DFT results

* Ti-on-In substitutional defect near the amorphous HfO2/amorphous In2O3 heterointerface, z = 3.0 Å into amorphous In2O3, with z = 0 at interface 1: HSE (remark: one site in one model; a metastable level; the glass itself may hold the carrier; involves a charge at which the stack's own anions bond to each other) (+3/+2) charge transition level above the a-In2O3 VBM 1.94 eV